{"compound": "α-GaN", "system": "defect pair of silicon substituting for gallium and lithium substituting for gallium (Si_Ga–Li_Ga), charge 0, spin 1/2, about Cs symmetry, nucleus: Ga with 4 N at 1.95 Å, 4.37 Å from the atom with the most spin, mean of 2 alike", "method": "HSE06", "⁶⁹Ga quadrupolar coupling constant CQ [MHz]": 2.00, "nuclear quadrupole coupling asymmetry η": 0.75, "site spin magnetisation (Voronoi-cell integration) [electrons]": 0.001, "Nd↑ − Nd↓ in the atom's PAW sphere [electrons]": 0.001}